Simulation summary

Task: estimate the SevenNet-l3i5 (machine-learned potential) result for ordered Hf$_{1.5}$Zr$_{1.5}$Pt$_2$Ni [#2] (superlattice, 2/2 stacking).
Answer: bulk modulus 148 GPa